According to optB88-vdW//rev-vdW-DF2, CH3C(CH)C(CH2)CH3* + O* → CH3C(CH)C(CH)CH3* + OH* on Ru(10-11) (remark: the same calculation in rev-vdW-DF2 missed its lab check) has a ΔE‡ from the separately adsorbed reactants of 1.34 eV.